Computed values

| Compound | Symmetry | System | Method | Remark | Result |
|---|---|---|---|---|---|
| MoSi2 | - | step along [3-31] on the (110) surface, C11b structure, unreconstructed, one layer high, from the vicinal (2 1 -3) surface with terraces 3.4 Å wide | DFT (PBEsol) | - | lowering of the step energy by relaxation (per period) 203 meV; number of missing neighbours per period (within 3.13 Å, beyond the terraces') 6; step period 7.82 Å; step height 2.26 Å |
| Ru (ruthenium) | P63/mmc | [-12-10]-oriented step edge on the (10-10) face, (40-41) vicinal slab, no reconstruction, step height 1 layer, terrace width 16.9 Å, short first interlayer spacing on the terrace, lowest-energy step-edge termination (PBEsol), minimum coordination number 8 at Ru | DFT (PBEsol) | - | lowering of the step energy by relaxation (per period) 30 meV; number of missing neighbours per period (within 3.15 Å, beyond the terraces') 1; step period 2.69 Å; step height 2.33 Å |
| TiN | Fm-3m | B step (close-packed, with a triangular microfacet) on the N-ended (111) surface, unreconstructed, one layer high, from the vicinal (331) surface with terraces 6.0 Å wide, second lowest-energy edge termination in PBEsol at midway chemical potentials, whose least coordinated atom is N with 2 neighbours, with 0.33 more N atoms per period than the crystal and its terraces would have | DFT (PBEsol) | may include a rearrangement that the flat terrace's cell can't make | lowering of the step energy by relaxation (per period) 181 meV |
| Cu (copper) | Fm-3m | [011]-oriented step edge on the (100) face, unreconstructed, monatomic step, from vicinal (11 -1 1), terrace width 13.9 Å | DFT (PBEsol) | - | lowering of the step energy by relaxation (per period) 33 meV; number of missing neighbours per period (within 3.03 Å, beyond the terraces') 1; step period 2.52 Å; step height 1.78 Å |
| NiAl (nickel monoaluminide) | Pm-3m | [1-10]-oriented step edge on the (110) face, (2 2 -1) vicinal, 5.7 Å terraces, step height 1 layer, no reconstruction, 2nd-lowest-energy edge termination (PBEsol, midpoint μ), min. CN = 7 at Ni, Al deficit 0.5 atoms/period vs bulk + terraces | DFT (PBEsol) | - | lowering of the step energy by relaxation (per period) 200 meV; number of missing neighbours per period (within 2.98 Å, beyond the terraces') 4; step period 4.05 Å; step height 2.02 Å |
| RuAl (ruthenium aluminide) | Pm-3m | ledge along [011] on the (100) surface terminated by the Al layer, unreconstructed, one layer high, from the vicinal (3 -1 1) surface with terraces 6.3 Å wide, third lowest-energy edge termination in PBEsol at midway chemical potentials, whose least coordinated atom is Al with 7 neighbours, with 1 fewer Al atom per period than the crystal and its terraces would have | DFT (PBEsol) | - | lowering of the step energy by relaxation (per period) -356 meV; number of missing neighbours per period (within 3.09 Å, beyond the terraces') 4; step period 4.21 Å; step height 2.98 Å |
| Ir | Fm-3m | B step (close-packed, with a triangular microfacet) on the (111) surface, unreconstructed, one layer high, from the vicinal (553) surface with terraces 10.2 Å wide | DFT (PBEsol) | - | lowering of the step energy by relaxation (per period) 198 meV; number of missing neighbours per period (within 3.25 Å, beyond the terraces') 2; step period 2.71 Å; step height 2.21 Å |
| Al (aluminum) | Fm-3m | open step edge parallel to [11-2] between (111) terraces, unreconstructed, monatomic step, from vicinal (465), terrace width 14.2 Å | DFT (PBEsol) | - | lowering of the step energy by relaxation (per period) 89 meV; number of missing neighbours per period (within 3.41 Å, beyond the terraces') 4; step period 4.92 Å; step height 2.32 Å |
| NiSi2 (nickel disilicide) | - | close-packed B-type step (triangular microfacet) on the (111) surface, fluorite structure, unreconstructed, terrace ending in a whole Si-Ni-Si layer, one layer high, from the vicinal (331) surface with terraces 7.7 Å wide, second lowest-energy edge termination in PBEsol at midway chemical potentials, whose least coordinated atom is Ni with 4 neighbours, with 1 fewer Si atom per period than the crystal and its terraces would have | DFT (PBEsol) | - | lowering of the step energy by relaxation (per period) 317 meV; number of missing neighbours per period (within 2.80 Å, beyond the terraces') 3.33; step period 3.81 Å; step height 3.11 Å |
| CoSi2 | - | B step (close-packed, with a triangular microfacet) on the (111) surface, fluorite structure, unreconstructed, terrace ending in a whole Si-Co-Si layer, one layer high, from the vicinal (331) surface with terraces 7.6 Å wide, lowest-energy edge termination in PBEsol at midway chemical potentials, whose least coordinated atom is Co with 6 neighbours, stoichiometric | DFT (PBEsol) | - | lowering of the step energy by relaxation (per period) 27 meV; number of missing neighbours per period (within 2.76 Å, beyond the terraces') 1.33; step period 3.76 Å; step height 3.07 Å |